DFT results

HgPbS2 in P-4m2 by WC → maximum phonon frequency at Γ (simulation cell) 264.8 cm-1
K3 Po2 Rb1 in P-4m2 by r²SCAN+D3(BJ)-ATM → maximum phonon frequency at Γ (simulation cell) 126.3 cm-1, K2Po–Rb2Po mixing energy (Fm-3m endmembers as reference) 4.801 meV/atom
Ca2CdO3 in Immm by PBEsol → maximum phonon frequency at Γ (simulation cell) 722.6 cm-1
LuO2 in C2/m by r2SCAN → maximum phonon frequency at Γ (simulation cell) 914.2 cm-1